Calculations on Hf1 Nb2 Sn1 [#11] with HSE06 yield a density of states N(E) averaged over approximately E$_F$ ± 0.2 eV of 0.613 states/eV per atom.
Calculations on Au1 Co1 N1 Sr2 [#123] with HSE06 yield a density of states N(E) averaged over approximately E$_F$ ± 0.4 eV of 0.365 states/eV per atom.